First-principles data

| Crystal | Space group | Method | Formation energy from the elements [eV atom⁻¹] |
|---|---|---|---|
| Ti2NbVSi4 | Pmmm | PBEsol | -0.51 |